Computed values

At the ωB97M-V/SMD//B3LYP-D4 with no outer waters level, the aqueous conversion of [Ga(CH3N5)2(OH)2(H2O)2]⁺ (octahedral, singlet, ligand bound by 2 ring N, protonated at ring N ×2) to [Ga(CH3N5)2(OH)2(H2O)]⁺ (trigonal bipyramidal, singlet, ligand bound by 2 ring N, protonated at ring N ×2) (balanced by liquid water; ligand, in any protonation state: 5-aminotetrazolate) (remark: not checked against measurements) shows a standard ΔG at 25 °C of -3.3 kJ mol⁻¹.

At the B2GP-PLYP-D3(BJ)//ωB97X-D3(BJ) level, WOI → WI + O (gas phase) (remark: not checked against measurements) shows a BDE at 0 K of 7.70 eV.